Simulation summary

TiMoB2 in Amm2; r2SCAN; formation energy: -0.86 eV per atom
LiPt in P-6m2; r²SCAN+rVV10; formation energy: -0.59 eV per atom
SnTa2O6 in C2/c; HSE06; formation energy: -2.58 eV per atom
Pt5ZnGa2 in Cmmm; r2SCAN; formation energy: -0.59 eV per atom
CaCdZn2Se4 in No. 82; r²SCAN+rVV10; formation energy: -1.06 eV per atom
olivine-type Mg2SnS4; HSE06; formation energy: -1.09 eV per atom
(CH8N5)(C4N5) in P21; r2SCAN; formation energy: 0.11 eV per atom
LaCuO3 in No. 167; PBEsol; formation energy: -2.08 eV per atom
BaTb2O4 in Pnma; r²SCAN+rVV10; formation energy: -3.66 eV per atom
CaAu2O4 in No. 141; r²SCAN+U; formation energy: -1.12 eV per atom
AuIn5Se4S4 in No. 35; r²SCAN+rVV10; formation energy: -0.61 eV per atom
LiThRh2 in No. 123; r2SCAN; formation energy: -0.72 eV per atom
hexagonal CdS; r²SCAN+rVV10; formation energy: -0.79 eV per atom [measured: formation enthalpy = -144 kJ/mol (298 K)]
Rb3BP2 in No. 15; r²SCAN+rVV10; formation energy: -0.54 eV per atom
Ho5AsS5 in No. 12; r2SCAN; formation energy: -2.27 eV per atom
Tc3Tl2S2 in No. 12; r²SCAN+rVV10; formation energy: -0.05 eV per atom
Ba3SiO5 in I4/mcm; r2SCAN; formation energy: -3.16 eV per atom
ZrNiIn in No. 51; r2SCAN; formation energy: -0.50 eV per atom
Sr3Al2P4 in No. 15; r2SCAN; formation energy: -1.19 eV per atom
Pb3TiO5 in No. 59; r2SCAN; formation energy: -1.96 eV per atom
NaGeTe2 in No. 2; r2SCAN; formation energy: -0.53 eV per atom
SmTi4N6 in No. 63; r2SCAN; formation energy: -1.79 eV per atom
Dy(CN2)F in Cmcm; r²SCAN+rVV10; formation energy: -1.94 eV per atom
V3Al2O in No. 213; PBEsol; formation energy: -0.83 eV per atom
CuIn2PSe2 in No. 119; HSE06; formation energy: -0.51 eV per atom
Ti2Si2O7 in C2/m; r2SCAN; formation energy: -3.05 eV per atom
Ba3GeO4 in Pmn21; r²SCANh; formation energy: -2.45 eV per atom
Pd2ThO4 in No. 88; r2SCAN; formation energy: -2.07 eV per atom
In3SbSe6 in C2/m; r²SCAN+rVV10; formation energy: -0.55 eV per atom
Pt3Bi2S2 in No. 199; r²SCAN+rVV10; formation energy: -0.38 eV per atom
PrFeCo4 in P-6m2; r2SCAN; formation energy: -0.01 eV per atom
1T-TiTe2; r²SCAN+rVV10; formation energy: -0.83 eV per atom [measured: formation enthalpy = -50.9 kcal/mol]